EuMnCoAs2 in No. 119, ε_[110] = -2.4%, uniaxial by GGA-PBEsol (remark: doubtful) → average DOS within approximately ±0.2 eV of the Fermi level 0.907 states/eV per atom, spin polarization around the Fermi energy 30.00 %
NbVN2 in No. 156, ε_[1-100] = +1%, uniaxial by GGA-PBE → average electron speed at the Fermi level 2.603 10⁵ m/s, strain-induced change in total energy 0.371 meV/atom, stress along the uniaxial loading direction (positive for tension) 1.169 GPa
In4TeSeS2 in No. 156 by PET-OMAD-S+D3(BJ) (machine-learned potential) → elastic tensor component C44 8.04 GPa
zinc-blende InP in No. 216, biaxial ε_∥ = +3%, (001) plane by RPBE → strain-induced change in total energy 11.68 meV/atom, mean in-plane normal stress in the tension-positive convention 2.227 GPa
HfSiO4 in Cmmm, +1.5% uniaxial strain along [001] by revPBE → strain-induced change in total energy 2.388 meV/atom, stress along the uniaxial loading direction (positive for tension) 4.808 GPa
In3AlPAs3 in No. 156 by GFN1-xTB (tight binding) → volume per atom 25.6 Å3/atom
InCu3O2 in No. 166 by CHGNet 0.3.0 (machine-learned potential) (remark: without LO-TO splitting) → highest-frequency Γ mode without LO–TO splitting 490 cm-1
Y4Bi3Sb in Pm-3m by optB88-vdW → lowest optical phonon frequency at Γ (imaginary shown as negative) 51.17 cm-1
GaAlPSb in No. 156 by MACE-MPA-0 (machine-learned potential) → VRH shear modulus G 30.11 GPa, Young's modulus E in the Hill approximation 78.09 GPa, elastic tensor component C11 99.88 GPa, elastic tensor component C12 43.67 GPa, elastic tensor component C13 39.50 GPa, elastic tensor component C33 134.1 GPa
TaPV2O10 in No. 75 by GGA-PBE (remark: doubtful: it includes the strain energy of another functional's geometry) → enthalpy of formation -2.15 eV per atom
MgCdSe2 in No. 160, in the unit cell of MgZnSe2 by GGA-PBEsol (remark: without LO-TO splitting) → highest-frequency Γ mode without LO–TO splitting 328 cm-1
wurtzite InAs in No. 186 by PET-OMAD-S+D3(BJ) (machine-learned potential) → compression modulus 59 GPa; vs measured: InAs (phase not stated): bulk modulus = 57.9 GPa (293 K, from single-crystal elastic constants)